| compound | space group | case | theory | remark | surface energy per unit area [J/m²] |
|---|---|---|---|---|---|
| La2Pt3NiIn2 | P3m1 | (11-20) surface, 9.1 Å film | HSE06 hybrid DFT | doubtful: it includes the strain energy of another functional's geometry | 1.14 |
| CoPt₃(101̄0) slab | R3̄m | 7.8 Å thin film | DFT (PBEsol) | - | 2.25 |
| ordered Mg₀.₄Zn₀.₆S(100) slab | Imm2 | 3.9 Å thin film | HISS | doubtful: it includes the strain energy of another functional's geometry | 0.46 |
| ordered Rb₀.₂K₀.₈F(110) slab | C2/m | 10.8 Å thin film | HSE06 hybrid DFT | - | 0.45 |
| Sr₂FeAuO₆(112̄0) slab | R3̄ | 8.4 Å thin film | MACE-MPA-0 (machine-learned potential) | not the ground state | 0.73 |
| Cs₂RhF₄Cl₂(100) slab | I4/mmm | 13.8 Å thin film | HSE06 hybrid DFT | - | 0.12 |
| Hf₃MnIr₂(110) slab | P4/mmm | 9.2 Å thin film | r²SCAN+rVV10 | doubtful: it includes the strain energy of another functional's geometry | 2.05 |
| SrCuInSe₃(010) slab | P2₁/m | 4.0 Å thin film | HISS+SOC | doubtful: it includes the strain energy of another functional's geometry | 0.28 |